Simulation summary

crystal & symmetry & case & theory & remark & result \\
\hline
strontium indium phosphide SrInP & P4/nmm & (100) slab, 4.3 Å film & r2SCAN & - & mean distance to the nearest neighbour 2.577 Å; distance between the film's outermost nuclei 1.906 Å; shortest distance between two atoms 2.420 Å \\
Fe$_{6}$BSi$_{2}$ & P31m & V$_\text{Fe}$ (q = 0) (13-fold site), 27-atom cell & r2SCAN & - & mean outward shift of the defect site's first shell of neighbours -0.039 Å; largest shift of a host atom 0.108 Å \\
cesium lead iodide CsPbI$_{3}$ & Cmcm & V$_\text{Pb}$ (q = 0), 30-atom cell, from the pure elements & r2SCAN & - & formation energy 3.83 eV \\
PdAsS & P2$_{1}$3 & Br$_\text{S}$, 1 in 8 & r2SCAN & - & density of states within about 0.4 eV of the Fermi level 0.374 states/eV per atom \\
AlAuSeS & Cm & - & HSE06 & - & formation energy -0.74 eV per atom \\
barium lanthanum titanium oxide BaLaTi$_{2}$O$_{5}$ & P4/mmm & Ti$_\text{La}$ (q = 0), 36-atom cell & PBEsol & - & density of states within about 0.4 eV of the Fermi level 0.406 states/eV per atom \\
In2GaAlSb4 & Pm & neutral Sb vacancy (site 7 of 8), 32-atom cell & r2SCAN & - & mean outward shift of the defect site's first shell of neighbours -0.285 Å; largest shift of a host atom 0.851 Å \\
Zn$_{2}$Cd$_{3}$S$_{3}$Te$_{2}$ & Cm & (010) slab, 8.3 Å film & PET-OMat-S (machine-learned potential) & - & surface energy 0.23 J/m² \\
CuAl2Se4 & I-42m & - & PET-OMat-S (machine-learned potential) & without LO-TO splitting & highest zone-center phonon 376 cm⁻¹ \\
lanthanum palladium gallium silicide LaPdGa$_{2}$Si & Imm2 & (100) slab, 12.5 Å film & WC & - & work function 3.94 eV \\
indium gallium aluminum nitride InGa$_{2}$Al$_{4}$N$_{7}$ & R3m & V$_\text{Al}$ (q = 0) (site 3 of 4), 42-atom cell, from the pure elements & HSE06 & doubtful: it includes the strain energy of another functional's geometry & formation energy 9.33 eV \\
In$_{4}$N$_{2}$PSb & Amm2 & Sn$_\text{Sb}$, 1 in 4 & HSE06 & - & substitution energy 0.00 eV \\